| crystal | space group | functional | remark | formation energy per atom [eV/atom] |
|---|---|---|---|---|
| La6Al3GaGe2 | C2 | PET-MAD-S 1.6 (machine-learned potential) | - | -0.67 |
| HgMg₅O₆ | #187 | HSE06 | - | -2.25 |
| HfInSc | #129 | HSE06 | - | -0.25 |
| Rb3AgI4 | Cmmm | PET-OMat-S (machine-learned potential) | - | -1.24 |
| Ca₂Mg₃Y | #123 | HSE06 | doubtful: it includes the strain energy of another functional's geometry | -0.09 |
| Cd3ZnSTe3 | R3m | LDA | - | -0.42 |
| Ba₂GeTe₄ | #11 | LDA | doubtful: it includes the strain energy of another functional's geometry | -0.99 |
| Ba₂S₃Sn | #164 | PET-OMAD-S (machine-learned potential) | - | -1.52 |
| AuCuMgSc | #216 | LDA | - | -0.52 |
| BaOSnSr₂ | #123 | LAK | - | -1.58 |
| Ta2Cu | I4/mcm | HSE06 | doubtful: it includes the strain energy of another functional's geometry | 0.10 |
| ordered Si₀.₂₅Ge₀.₇₅ | #166 | HSE06 | - | 0.01 |